Computed values

a-HfO₂ slab with 6.7 surface OH per nm², tetrakis(dimethylamido)hafnium adsorbed on a full inhibitor layer of octylphosphonic acid (bound by OctPO3H2 + OH* → PC8H17O3* + H* + H2O; 5.0 per nm²), less one molecule per cell,, 1.19 nm² cell, gas at 10 Pa
functional: transition-state theory on rev-vdW-DF2//r2SCAN+rVV10
remark: not checked against measurements; one patch of a glass that a learned potential made; the reference layer relaxed to a lower form; with estimated vibrations
log10 of the equilibrium fractional coverage by the intact molecule, ignoring reactions (250 °C): -9.6